DFT results

Crystal; Space group; Method; Remark; Formation energy from the elements [eV/atom]
monoclinic TaSe2; No. 14; HSE; doubtful: it includes the strain energy of another functional's geometry; -0.74